{"formula": "Mo4S30W5", "sg": "P3", "xc": "HSE06+D3", "magnetization M [μB/atom]": 0.00}
{"formula": "Mo8Pd4CN5", "sg": "P-6m2", "xc": "r2SCAN meta-GGA", "magnetization M [μB/atom]": 0.00}
{"formula": "C7Ti8", "sg": "P-3m1", "xc": "r2SCAN meta-GGA", "remark": "the magnetic order is undecided", "magnetization M [μB/atom]": 0.08}
{"formula": "K3NaC24", "sg": "Pmm2", "xc": "r2SCAN meta-GGA", "magnetization M [μB/atom]": 0.00}
{"formula": "S2Se6TlV4", "sg": "Cm", "xc": "r2SCAN meta-GGA", "remark": "the magnetic order is undecided", "magnetization M [μB/atom]": 0.39}
{"formula": "Mg7Co2O9", "sg": "Cmmm", "xc": "HSE06 hybrid DFT", "magnetization M [μB/atom]": 0.00}
{"formula": "Sb4Se3", "sg": "R-3m", "xc": "r2SCAN+D4", "magnetization M [μB/atom]": 0.00}
{"formula": "AgHgNb2Ti4", "sg": "Pmmm", "xc": "r2SCAN+rVV10", "remark": "the magnetic order is undecided", "magnetization M [μB/atom]": 0.00}
{"formula": "Ga2Ge5Ni4", "sg": "R-3m", "xc": "r2SCAN meta-GGA", "magnetization M [μB/atom]": 0.00}
{"formula": "ZnHfN2", "sg": "Pm", "xc": "r2SCAN meta-GGA", "magnetization M [μB/atom]": 0.00}
{"formula": "Ni2O8Si2Ti", "sg": "Pc", "xc": "r2SCAN+U", "magnetization M [μB/atom]": 0.00}
{"formula": "Cd6Ti2V5W5", "sg": "Pmm2", "xc": "r2SCAN meta-GGA", "magnetization M [μB/atom]": 0.00}
{"formula": "F2NNb", "sg": "P3121", "xc": "DFT (PBEsol)", "magnetization M [μB/atom]": 0.00}
{"formula": "Cs8Mo3NbO16", "sg": "P-1", "xc": "r2SCAN+U", "magnetization M [μB/atom]": 0.00}
{"formula": "CaCuF8LiZr", "sg": "I-4", "xc": "HSE06 hybrid DFT", "magnetization M [μB/atom]": 0.00}
{"formula": "AlCdCuTe3", "sg": "Cm", "xc": "r2SCAN+rVV10", "magnetization M [μB/atom]": 0.00}